Simulation summary

At the DFT (r2SCAN) level, the Cu_{Au} defect in Ti4AuC2As (No. 187) (1/4 substitution) shows an a-axis length of 3.122 angstrom, a c-axis length of 12.76 angstrom, a ⟨dNN⟩ (dopant site, 12-fold coordination) of 2.969 angstrom and a ΔV/V (per-atom volumes) of -0.772 %.